Calculated properties

manganese gallium germanide (MnGaGe) (P4/nmm, tetragonal), Li substitutional on Ga, 1 in every 8 substituted | hybrid DFT (HSE06) | density of states within about 0.4 eV of the Fermi level 0.256 states/eV per atom | spin polarisation near the Fermi level -4.42 % | net spin moment of the cell 29.59 μB | largest spin moment on one atom 3.978 μB